Simulation summary

Task: estimate the r2SCAN meta-GGA result for Cu2YDyO2Se2 [P4mm].
Answer: energy spacing of the two uppermost valence bands 0.00 eV

Task: estimate the r2SCAN+rVV10 result for Mg2Rb2SeS2 [C2/m].
Answer: energy spacing of the two uppermost valence bands 0.74 eV

Task: estimate the r2SCAN meta-GGA result for ErHoNa2S4 [P2/m].
Answer: energy spacing of the two uppermost valence bands 0.00 eV

Q: What does r2SCAN+rVV10 give for C16H18O6 [P-1]?
A: The energy spacing of the two uppermost valence bands is 0.46 eV.

Task: estimate the r2SCAN meta-GGA result for cesium platinide [P63/mmc].
Answer: energy spacing of the two uppermost valence bands 0.00 eV

Task: estimate the r2SCAN meta-GGA result for TmBa2O3F [P4/nmm].
Answer: energy spacing of the two uppermost valence bands 0.00 eV

Q: What does r2SCAN+rVV10 give for alpha-MgCl2 [R-3m]?
A: The energy spacing of the two uppermost valence bands is 0.20 eV.

Task: estimate the r2SCAN+rVV10 result for MgK2RbCl5 [Immm].
Answer: energy spacing of the two uppermost valence bands 0.09 eV